Simulation summary

According to r2SCAN+rVV10, substitutional lanthanum at the Hf site in the 180° polarization domain wall lying on (010) in Pca2_1 HfO2 (with the tetragonal pattern kept and the polar layers in register, at -1% biaxial strain across the polar axis, charge -1, defect at (0, 0, 0) of the non-polar parent's cell, one defect per 53 Å² of wall) (remark: not checked against measurements; uncorrected for its images' field, which can attract the wall) has an abs(E_domain 1 − E_domain 2) of the defect of 0.000 eV.

At the LDA on r2SCAN+rVV10 geometries level, substitutional Y on the Hf site with a paired O vacancy at the 180° domain boundary on the (010) plane in polar Pca2₁ HfO2 (tetragonal mode unflipped at the wall, zero polar-layer shift, total defect charge +1, sites (0, 0, 0) and (-0.25, -0.25, 0.25) of the nonpolar prototype cell, 3-fold O site, areal pair density 1/(53 Å²)) (remark: not checked against measurements; uncorrected for its images' field, which can attract the wall) shows an abs(E_domain 1 − E_domain 2) of the defect of 0.098 eV.

At the r2SCAN on r2SCAN+rVV10 geometries level, substitutional aluminum at the Hf site in the 180° polarization domain wall lying on (100) in Pca2_1 HfO2 (tetragonal motif maintained across the boundary, polar layers not offset, defect with charge -1 at (0.5, 0, 0.5) in the paraelectric parent cell, 51 Å² of boundary per defect) (remark: not checked against measurements; uncorrected for its images' field, which can attract the wall) shows an abs(E_domain 1 − E_domain 2) of the defect of 0.003 eV.

At the PBEsol on r2SCAN+rVV10 geometries level, substitutional Y on the Zr site with a paired O vacancy at the 180° domain boundary on the (100) plane in polar Pca2₁ ZrO2 (with the tetragonal pattern reversed and the polar layers in register, charge +1, defect at (0, 0, 0) and (-0.25, -0.25, 0.25) of the non-polar parent's cell, 3-fold O site, one defect per 51 Å² of wall) (remark: not checked against measurements; uncorrected for its images' field, which can attract the wall) shows an abs(E_domain 1 − E_domain 2) of the defect of 0.005 eV.

At the r2SCAN+rVV10 level, an interstitial O at the 180° domain wall on (010) in polar orthorhombic (Pca21) Hf0.5Zr0.5O2 (sign change of the tetragonal order parameter at a locally Pbca wall, polar sheets in register, layer-by-layer cation order along c, charge -2 defect at (x, y, z) = (0.5, 0, 1) of the nonpolar parent cell, one every 53 Å² of wall) (remark: not checked against measurements; the defect partly reverses its neighbours; the defect changes its form as the wall passes; uncorrected for its images' field, which can attract the wall) shows an abs(E_domain 1 − E_domain 2) of the defect of 0.001 eV.

At the LDA on r2SCAN+rVV10 geometries level, an interstitial O at the 180° domain wall on (010) in polar orthorhombic (Pca21) HfO2 (Pbca-like wall, tetragonal mode reversed, polar layers in registry, charge state -2, defect at (0, 0, 0.5) in the nonpolar parent cell, one defect per 53 Å² of wall) (remark: not checked against measurements; the defect partly reverses its neighbours; the defect changes its form as the wall passes; uncorrected for its images' field, which can attract the wall) shows an abs(E_domain 1 − E_domain 2) of the defect of 0.000 eV.

At the PBEsol on r2SCAN+rVV10 geometries level, substitutional Gd on the Hf site with a paired O vacancy at the 180° domain boundary on the (010) plane in polar Pca2₁ HfO2 (tetragonal mode unflipped at the wall, zero polar-layer shift, total defect charge +1, sites (0, 0, 0) and (0.25, -0.25, 0.25) of the nonpolar prototype cell, 3-fold O site, areal pair density 1/(53 Å²)) (remark: not checked against measurements; uncorrected for its images' field, which can attract the wall; the defect changes its form as the wall passes) shows an abs(E_domain 1 − E_domain 2) of the defect of 0.077 eV.

According to r2SCAN+rVV10, substitutional nitrogen at the O site in the 180° polarization domain wall lying on (010) in Pca2_1 Hf0.5Zr0.5O2 (with the tetragonal pattern kept and the polar layers in register, cations ordered in planes that alternate along c, at -2% biaxial strain across the polar axis, charge -1, defect at (0.25, 0.75, 0.25) of the non-polar parent's cell, 3-fold O site, one defect per 53 Å² of wall) (remark: not checked against measurements; the periodic cell distorts the wall's potential step; uncorrected for its images' field, which can attract the wall) has an abs(E_domain 1 − E_domain 2) of the defect of 0.074 eV.